DFT results

HSE06 run on MnMoN2 [P63/mmc] (remark: not the ground state) finished: volume = 10.0 Å³ per atom
HSE06 run on C4Hf2MoTa [I4/mmm, tetragonal] (remark: doubtful: it includes the strain energy of another functional's geometry) finished: energy of formation = -0.67 eV per atom
HSE06 run on PdPtAg10 [C2/m] finished: energy of formation = -0.05 eV per atom
r2SCAN+rVV10+SOC run on AuInY [P-62m, hexagonal] finished: density of states within about 0.2 eV of the Fermi level = 0.334 states/eV per atom
PBEsol run on lithium hexafluoroplumbate (Li2PbF6) [P-31m, trigonal] (remark: doubtful) finished: hole mass (harmonic mean over directions) = 5.757 m_e
r2SCAN run on GePbSSe2Sn [Amm2, orthorhombic] finished: mean distance from Ge to its 6 nearest neighbours = 2.941 Å
SCAN+rVV10 run on AlHf2Ti [Fm-3m, cubic] finished: net moment = 0.58 μB per atom
SevenNet-l3i5 (machine-learned potential) run on MgCd2S2Te [P3m1], +4.5% biaxial strain in the (0001) plane finished: energy relative to the unstrained cell = 26.14 meV/atom, mean in-plane stress, positive in tension = 3.157 GPa
HISS run on Fe2INaO6 [R3, rhombohedral] finished: volume = 12.0 Å³ per atom
r2SCAN+rVV10 run on SnSb2S2Te2 [R3m], +0.8% uniaxial strain along [1-100] finished: energy relative to the unstrained cell = 0.309 meV/atom, uniaxial stress, positive in tension = 0.451 GPa
LDA run on NbS2Se2Ta [P3m1, trigonal] (remark: doubtful: it includes the strain energy of another functional's geometry) finished: energy of formation = -1.03 eV per atom
PBEsol run on Mg7Sn4Zn [P-43m, cubic], on the lattice of Mg7ZnGe4 (remark: without LO-TO splitting) finished: top optical phonon = 334 cm⁻¹